Computed values

| Formula | Symmetry | Functional | Energy of formation [eV/atom] |
|---|---|---|---|
| CsCuSnS3 | C2/c, No. 15 | r²SCAN+rVV10 | -0.81 |
| Ti4CN3 | Pm-3m, No. 221 | DFT (r2SCAN) | -1.73 |
| MoSi2O7 | Cc | DFT (r2SCAN) | -2.60 |
| HfGa2 | I4_1/amd, No. 141 | DFT (r2SCAN) | -0.51 |
| AgTaS2 | P63mc | r²SCAN+rVV10 | -0.87 |
| La2GaAlN4 | I-4, No. 82 | DFT (r2SCAN) | -1.20 |
| Na2Ba4C12H7 | P-6m2, No. 187 | r²SCAN+rVV10 | -0.28 |
| Sc2W2C3N | R-3m, No. 166 | DFT (r2SCAN) | -0.75 |